DFT results

Task: estimate the PBE0-D3(BJ) on r²SCAN+rVV10 geometries result for one H2O molecule in SiO₂ in the amorphous state (passing through a ring of 8 Si and 8 O at one periodic cell's bottleneck, centred 2.16 Å from the nearest atom of the undisturbed structure, closest contact 2.00 Å between H of the gas and O of the glass) (remark: the same calculation in r2SCAN+rVV10 missed its lab check on average over such films; a learned potential made the glass).
Answer: permeation activation energy EP (maximum along the most favorable pathway through the glass, measured from the free gas) 0.21 eV and ETS − E_min for diffusion (TS: highest point of the easiest path through the glass, min: lowest-energy site) 0.65 eV